DFT results

YAgSi (space group #62), (100) surface, 14.1 Å slab / HSE06 (remark: doubtful: it includes the strain energy of another functional's geometry) / specific surface energy: 1.50 J m⁻²